Computed values

When substitutional Sb in diamond cubic Si is calculated with a hydrogen-like model (on r2SCAN's band mass) (remark: a hydrogen-like estimate), the donor level below the CBM (HSE06) is 0.03 eV and the HSE06 energy separation between the deepest defect level and the nearest band edge is 0.03 eV.
When PdIn₃₁S₃₂ [Cm, no. 8] is calculated with DFT-r2SCAN, the ΔEf is -0.7 eV per atom.
We ran DFT-r2SCAN on SrLaAl₃O₇ [Cmm2, no. 35] and found that its crystallographic density Dx is 4.27 g/cm³, its ΔE vs. competing phases is 2 meV atom⁻¹ and its cohesive energy is 6.48 eV per atom.
When a (100) slab of Ga₂Te₅ [I4/m, no. 87] is calculated with r2SCAN+rVV10, the E_surf is 0.3 J/m².
We ran r2SCAN with the RPA's correction on a neutral N vacancy defect in NaTaN₂ [R3̄m, no. 166] and found that its RPA-corrected nitrogen vacancy formation energy is 3.10 eV.
We ran DFT-r2SCAN on a (110) slab of BaCaTi₂O₆ [I4mm, no. 107] (remark: from the mean of two faces 2.7 eV apart; a learned potential puts a cut that couldn't be used 0.11 J/m² lower) and found that its semilocal ionisation potential IP = E_vac − EV is 5.06 eV and its E_vac − E_CBM (semilocal DFT) is 2.59 eV.
When a (100) slab of Rh₂HfAl [I4/mmm, no. 139] is calculated with DFT-r2SCAN, the E_surf is 2.1 J/m².
When Hf₆CO [P3̄1c, no. 163] is calculated with DFT-r2SCAN, the calculated band gap is 0.0 eV.
We ran DFT-r2SCAN on a (013) slab of ordered CsSe₀.₅S₀.₅ [Imm2, no. 44] and found that its E_surf is 0.1 J/m².
When the (100) surface of Nb5GaSn2 [I4/mcm] is calculated with r2SCAN+rVV10, the E_surf is 2.3 J/m².
We ran DFT-r2SCAN on Cu₂ZrSe₂S [C2/m, no. 12] and found that its bulk modulus B0 is 55 GPa.
We ran DFT-r2SCAN on CoIr₂ [Immm, no. 71] and found that its shear modulus G is 169 GPa and its modulus of elasticity is 427 GPa.
When ZnGaAsS [R3m] is calculated with DFT-r2SCAN, the shear modulus G is 42 GPa and the modulus of elasticity is 106 GPa.
We ran DFT-r2SCAN on D019 Ni₃Sn and found that its crystallographic density Dx is 9.76 g/cm³, its ΔE vs. competing phases is 10 meV atom⁻¹, its cohesive energy is 4.40 eV per atom and its Fermi-level density of states is 0.51 per eV per atom.
We ran a fit to the RPA's screening (on r2SCAN's bands) on paraelectric BaAl₂O₄ and found that its inverse range of the dielectric screening is 1.35 Å⁻¹.
We ran DFT-r2SCAN on L10 PdCd and found that its bulk modulus B0 is 129 GPa.
When NaCaSi₄ [R3m, no. 160] is calculated with DFT-r2SCAN, the average volume per atom is 22 Å³/atom.
We ran DFT-r2SCAN on Nb₄VNi₄P₄ [I4/m, no. 87] and found that its bulk modulus B0 is 230 GPa.
When ordered Hg₀.₂₅Zn₀.₇₅Se [P4̄3m, no. 215] is calculated with DFT-r2SCAN, the shear modulus G is 24 GPa and the modulus of elasticity is 64 GPa.
We ran DFT-r2SCAN on the (310) surface of Sc3Si [P42/n] and found that its work function φ is 3.2 eV.
We ran DFT-r2SCAN on M-fergusonite PrNbO₄ and found that its average volume per atom is 14 Å³/atom.
We ran r2SCAN+rVV10 on K₂TiO₃ [Cmcm, no. 63] and found that its bulk modulus B0 is 65 GPa.
We ran DFT-r2SCAN on LaCu4Ag [Cmmm] and found that its average volume per atom is 17 Å³/atom.
When BaZn₂O₃ [Cmc2₁, no. 36] is calculated with DFT-HSE06, the HSE06 Fermi surface complexity factor for electrons is 1, the minimum eigenvalue of the electron effective mass tensor at the HSE06 level is 0.34 m_e, the me* (HSE06, heaviest direction) is 0.35 m_e, the HSE06 minimum direct CB1–CB2 splitting near the CBM is 1.54 eV, the assured electron complexity factor (HSE06) is 1 and the assured electron density-of-states effective mass (HSE06) is 0.34 m_e.